* CrB-type VB, (001) in-plane biaxial strain of +1.5%: DFT (PBE) first-shell V bond distance (max.) 2.374 angstrom, lattice strain Δd/d_0 of the (001) planes -0.537 %
* β-Zn2V2O7, external pressure of 3 GPa: DFT (PBE) first-shell V bond distance (max.) 1.760 angstrom, (V − V_0)/V_0 -5.888 %
* Cr1 S4 V1 in P2/m, (001) in-plane biaxial strain of -2%: PBE+D3(BJ) first-shell V bond distance (max.) 2.328 angstrom, lattice strain Δd/d_0 of the (001) planes 1.893 %
* Nb1 O4 V1 in Cmmm, -1.2% uniaxial deformation along [100]: DFT (PBEsol) first-shell V bond distance (max.) 1.978 angstrom, mean transverse strain ε_trans 0.251 %
* S8 Ta1 Ti2 V1 in Cmm2: DFT (PBEsol) first-shell V bond distance (max.) 2.421 angstrom
* Nb1 O8 V2 W1 in Cmm2, (100) in-plane biaxial strain of -2.4%: DFT (PBEsol) first-shell V bond distance (max.) 2.014 angstrom, lattice strain Δd/d_0 of the (100) planes 1.125 %